Computed values

compound; symmetry; system; functional; remark; planar fault energy [mJ/m²]
SiC (silicon carbide); P6₃mc; Holt IDB on the (10-10) plane, after shear displacement parallel to the boundary plane, starting from the ideal structure; PBEsol on r2SCAN geometries; not checked against measurements; 1869
ZnTe (zinc telluride); F-43m; coherent twin interface on the (111) plane, rotation twin, p = 10×10²⁰ cm⁻³; r2SCAN; not checked against measurements; 11.6
AlN; F-43m; intrinsic stacking fault on (111); PBEsol on r2SCAN geometries; -; -151
Si (silicon); Fd-3m; intrinsic-type stacking fault on the (111) plane, biaxially stretched by 2% in the plane; LDA on r2SCAN geometries; not checked against measurements; 63.2
BN; F-43m; coherent twin boundary on (111), a rotation twin, with 10×10²⁰ free electrons per cm³; r2SCAN; not checked against measurements; 137
GaN (gallium nitride); P6₃mc; I1-type BSF on (0001), electron concentration 10×10²⁰ cm⁻³; PBEsol on r2SCAN geometries; not checked against measurements; 12.8
BAs (boron arsenide); F-43m; (110) antiphase boundary, with in-plane displacement from the ideal configuration, p-type, carrier density 2×10²⁰ cm⁻³; LDA on r2SCAN geometries; not checked against measurements; 298
Al; Fm-3m; intrinsic stacking fault on (111), under 2% compressive biaxial strain in the plane; r2SCAN; not checked against measurements; 162
Rh (rhodium); Fm-3m; coherent twin interface on the (111) plane, ε_∥ = −2% (biaxial, in-plane, tension positive); LDA on r2SCAN geometries; not checked against measurements; 121
AlSb (aluminum antimonide); F-43m; intrinsic-type stacking fault on the (111) plane, biaxially stretched by 2% in the plane; LDA on r2SCAN geometries; not checked against measurements; 34.7
Ge (germanium); Fd-3m; intrinsic-type stacking fault on the (111) plane; PBEsol on r2SCAN geometries; -; 70.3
ZnS (zinc sulfide); F-43m; intrinsic-type stacking fault on the (111) plane, biaxially stretched by 2% in the plane; r2SCAN; not checked against measurements; 16.0